Ge4SSeTe2 (R3m) | rev-vdW-DF2 | bulk modulus: 38 GPa
CsPN2 (Fd-3m) | PET-OMat-S (machine-learned potential) | bulk modulus: 167 GPa
CsNaHgS2 (I-4m2) | GGA-PBEsol | bulk modulus: 24 GPa
CdGdPtGe2 (I-4m2) | r²SCAN | bulk modulus: 107 GPa
Ru2MoW (Pmmm) | GGA-PBEsol | bulk modulus: 316 GPa
CdSr2Ba (I4/mmm) | HSE | bulk modulus: 14 GPa
LiRb2CsF4 (Imm2) | PET-MAD-S 1.6 (machine-learned potential) | bulk modulus: 30 GPa
Cu2K6IBr3 (C2) | PET-MAD-S 1.6 (machine-learned potential) | bulk modulus: 12 GPa